Simulation summary

[RPBE + Boltzmann transport] delta-AuSn (remark: the same calculation in r2SCAN missed its lab check): phonon-limited resistivity at 373 K (along a) = 15.1 μΩ cm, phonon-limited resistivity at 373 K (along c) = 21.7 μΩ cm, phonon-limited resistivity at 373 K (averaged over directions) = 16.8 μΩ cm